First-principles data

SiO2/4H-SiC(1-100), C atom (bonded to 4 Si at 1.84 to 1.92 Å; 3.1 Å from the defect's centre; 1.9 Å into the 4H-SiC from the interface) at a C vacancy (charge +2; 3.7 Å into the 4H-SiC from the interface) in a stack by r2SCAN ΔSCF on HSE06 geometries (remark: atoms' shifts narrowly missed their lab check; one small model of the interface) -> core-level C 1s binding-energy shift (relative to the mean line inside the 4H-SiC without the defect) 1.21 eV